DFT results

[r²SCAN] non-crystalline InGaZnO4 formed by cooling at 270 kelvin per picosecond, Ga atom (bonded to 5 O; 2.45 Å from the defect) at interstitial H (charge -1; as a hydroxyl; nearest metals Zn at 2.4 Å, Ga at 2.4 Å, Ga at 2.5 Å, In at 2.7 Å and Zn at 2.7 Å) (remark: not checked against measurements; a learned potential made the glass; the structure isn't a minimum in HSE06; it may ionize in a larger cell; metals trap two of the electrons, and in HSE06 such forms are almost never as stable as charge +1; without the cell's charged background, about 0.2 eV higher per unit of positive charge; with the core hole its sign may differ): Ga 1s BE shift (initial state only) vs. mean Ga BE of the defect-free film = 0.10 eV, Ga 1s binding energy shift in the initial-state approximation, relative to the same atom without the defect = 0.25 eV
[r²SCAN] amorphous In-Ga oxide (In:Ga = 3:1), Ga atom (neighbours O at 1.81, 1.82, 1.85 and 1.91 Å; nearest metal In at 3.05 Å; 3.91 Å from the defect) at interstitial H (charge +1; as a hydroxyl; nearest metals In at 2.8 Å, Ga at 2.9 Å, In at 2.9 Å, In at 3.1 Å and In at 3.1 Å) (remark: not checked against measurements; a learned potential made the glass; includes a lasting rearrangement of the glass; without the cell's charged background, about 0.2 eV higher per unit of positive charge; with the core hole its sign may differ): Ga 1s BE shift (initial state only) vs. mean Ga BE of the defect-free film = 0.21 eV, Ga 1s binding energy shift in the initial-state approximation, relative to the same atom without the defect = -0.18 eV